formula  system  theory  remark  dopant or impurity segregation energy, bulk Mo substitutional site as zero (negative if trapped) [eV]
bcc Mo Σ11 (332)[11̄0] symmetric tilt grain boundary containing Ti  replacing molybdenum 1.9 Å from the grain-boundary plane, one solute atom for every 0.93 nm²  r2SCAN  this method missed its lab check  0.39